DFT-PBEsol gives Tl₂YBiS₄ (P1̄) a formation energy per atom of -0.8 eV per atom. DFT-PBEsol predicts that LiCd2GaS4 (I-4) (+3% biaxial strain in the (001) plane) has a volume per atom of 23 Å3/atom.